PBEsol predicts that Y3Rh2Si3 in Cmcm (r2SCAN structure, axes a < b < c) has a (ρ₀λ)_a, constant mean free path of 19.9 ×10⁻¹⁶ Ω m², a ρλ along the b axis at constant λ of 29.9 ×10⁻¹⁶ Ω m², a c-axis ρ₀λ figure of merit in the constant-mean-free-path approximation of 34.1 ×10⁻¹⁶ Ω m² and a resistivity times electron mean free path (same λ for all states, from the directional mean of the conductivity) of 26.5 ×10⁻¹⁶ Ω m².
RPBE//rev-vdW-DF2 gives the reaction RuCl* → Ru* + Cl* on Al-terminated RuAl(100) precovered with 5.6 CH3 per nm² (1.07 nm² cell) (remark: this method puts whole depositions too far uphill) a ΔE of reaction with adsorbates at infinite separation of -0.26 eV.